DFT results

Q: What does r²SCAN give for the (110) surface of Nb5Mo (P4/mmm) (4.6 Å film)?
A: The mean nearest-neighbour (NN) spacing is 2.643 Å, the height difference between the highest and lowest nuclei in the film is 2.168 Å and the minimum atomic pair distance r_min is 2.590 Å.

Task: estimate the GGA-PBEsol result for the (1 1 0) Hf₅NbRh₄ surface (P4/mmm, #123) (4.7-Å-thick slab).
Answer: electronic density of states near the Fermi level (within about 0.2 eV) 0.850 states/eV per atom

Q: What does r²SCAN give for the neutral V_Ni defect in CrNi₂ (I4/mmm, #139) (supercell size: 27 atoms, chemical potential limit: Ni-rich)?
A: The defect formation energy is 1.99 eV.

Task: estimate the HISS result for Sr substituting for Ca (site 1 of 2) in Ca4SmB3O10 (Cm) (1 in 8).
Answer: calculated energy separation between the highest filled and lowest empty states 5.958 eV, net spin magnetisation per cell 10 μB and largest single-site spin moment (m_max) 4.862 μB

Task: estimate the PBEsol+DMFT result for Al substituting for Fe in ZrFe4Au (F-43m) (1 in 16).
Answer: highest long-lived on-site d-electron moment in the paramagnetic (PM) phase 1.691 μB and largest instantaneous d-electron local moment 2.317 μB

Q: What does r²SCAN give for Ta substituting for Sc (14-fold site) in Sc3CoCu2 (P4/mmm) (1 in 12)?
A: The electronic density of states near the Fermi level (within about 0.4 eV) is 0.616 states/eV per atom, the spin polarization near the Fermi level is 8.77 %, the net spin magnetisation per cell is 2.804 μB and the largest single-site spin moment (m_max) is 1.227 μB.

Task: estimate the HSE06 result for Ge substituting for As in Zr6FeAs2 (P31m) (1 in 6) (remark: doubtful: the cells may differ in a second way, such as a distortion that only some of them made, so their differences needn't come from the stated change).
Answer: energy of substitution 0.98 eV

Q: What does r²SCAN give for Cu substituting for Mn in Hf2MnB2 (P4/mbm) (1 in 6)?
A: The energy of substitution is 0.21 eV.

Q: What does GGA-PBEsol give for the neutral Se_Hg defect (site 4 of 5) in CdHg₅SeTe₅ (P1, #1) (calculated in a cell of 24 atoms)?
A: The average displacement of first-nearest-neighbor atoms away from the defect site is 0.010 Å and the greatest distance moved by any host atom is 0.394 Å.

Task: estimate the r²SCAN result for TiNb₂Mo₃ (Amm2, #38).
Answer: atomic volume 16.5 Å³ per atom

Q: What does r²SCAN give for the Sr_K defect in Rb₃KCu₂P₂ (Pm, #6) (substitution level 1/6)?
A: The unit cell dimension a is 6.068 Å, the lattice parameter b is 5.851 Å, the c is 6.675 Å, the mean distance between the dopant and its 15 nearest neighbours is 3.685 Å and the per-atom volume change ΔV/V0 is -0.926 %.

Q: What does vdW-DF2 give for the (0 1 0) Au₄ZnGe surface (Fddd, #70) (8.9-Å-thick slab) (remark: doubtful: it includes the strain energy of another functional's geometry)?
A: The specific surface energy is 0.12 J/m2.

Q: What does MACE-MPA-0 (machine-learned potential) give for Ba2DySbO6 (Fm-3m)?
A: The formation energy is -2.84 eV per atom.

Q: What does r2SCAN+SOC give for the (112̄0) BaRhAg₂In₄ surface (R3̄m, #166) (11.5-Å-thick slab) (remark: doubtful)?
A: The electronic density of states near the Fermi level (within about 0.2 eV) is 0.391 states/eV per atom.

Task: estimate the SG4 result for Ti₃MoIr₂ (Cmmm, #65).
Answer: electronic density of states near the Fermi level (within about 0.2 eV) 0.433 states/eV per atom

Task: estimate the PBEsol+D3(BJ) result for BaAl₂S₂Se₂ (Cccm, #66).
Answer: calculated largest energy gap near the Fermi level 3.269 eV and calculated energy separation between the highest filled and lowest empty states 3.269 eV

Q: What does HSEsol give for the (1 1 0) thortveitite-type Sc₂Ge₂O₇ surface (C2/m, #12) (10.3-Å-thick slab)?
A: The E_vac − E_VBM is 8.52 eV.

Task: estimate the MN15-L result for the neutral V_Hf defect in CrTiHfN₃ (P3m1, #156) (calculated in a cell of 24 atoms) (remark: not the ground state).
Answer: electronic density of states near the Fermi level (within about 0.4 eV) 0.242 states/eV per atom, spin polarization near the Fermi level 0.56 % and largest single-site spin moment (m_max) 3.062 μB

Task: estimate the r²SCAN result for MgScGa (F-43m).
Answer: calculated Eg^dir 0.408 eV

Q: What does TASK give for MgNiO₃ (R3̄, #148)?
A: The hole eff. mass (directional harmonic avg.) is 4.701 m₀.

Q: What does MS-B86bl give for the (112̄0) SrIrZn₂ surface (R3̄m, #166) (6.4-Å-thick slab) (remark: doubtful: the cell's symmetry or starting geometry may have kept it from a lower structure)?
A: The WF is 3.42 eV.

Q: What does optB88-vdW give for NbW₂Se₆ (Cm, #8)?
A: The calculated band-gap energy is 0.00 eV.

Task: estimate the HSE06 result for a (100) film of Ta7Mo (about 9 Å thick ({110} on the underlying cubic axes), with Mn for the outermost Mo).
Answer: WF 4.78 eV

Task: estimate the LDA result for the (1 1 0) MgAuIn surface (F4̄3m, #216) (11.4-Å-thick slab).
Answer: calculated band-gap energy 0.00 eV

Task: estimate the GGA-PBEsol result for the neutral Cuᵢ defect in InAlP₂ (Pmm2, #25) (calculated in a cell of 24 atoms).
Answer: greatest distance moved by any host atom 0.099 Å

Task: estimate the r2SCAN+rVV10 result for a (110) film of TiRu (about 9 Å thick, with Ta for the outermost Ti).
Answer: electronic density of states near the Fermi level (within about 0.2 eV) 0.522 states/eV per atom

Task: estimate the LDA result for Ni2Zr2Ge3 (P21/m).
Answer: electronic density of states near the Fermi level (within about 0.4 eV) 0.496 states/eV per atom

Q: What does evGW@r2SCAN give for Na₂LiRhH₆ (P3̄m1, #164)?
A: The calculated largest energy gap near the Fermi level is 5.833 eV and the calculated energy separation between the highest filled and lowest empty states is 5.833 eV.

Task: estimate the optB88-vdW result for the Mg_Pt defect in Pt₂B (P6₃/mmc, #194) (substitution level 1/16) (remark: doubtful: it includes the strain energy of another functional's geometry).
Answer: energy of substitution -1.39 eV

Task: estimate the DSH result for the H_O defect in scheelite HfGeO₄ (substitution level 1/16).
Answer: calculated largest energy gap near the Fermi level 3.440 eV, calculated energy separation between the highest filled and lowest empty states 2.282 eV, net spin magnetisation per cell 1 μB and largest single-site spin moment (m_max) 0.340 μB

Task: estimate the GGA-PBEsol result for the (110) surface of Hf2MnRh (Fm-3m) (4.5 Å film).
Answer: calculated band-gap energy 0.00 eV

Q: What does GGA-PBEsol give for the Ge_Si defect (site 3 of 9) in SnSi₃ (P3m1, #156) (substitution level 1/27)?
A: The electronic density of states near the Fermi level (within about 0.4 eV) is 0.139 states/eV per atom.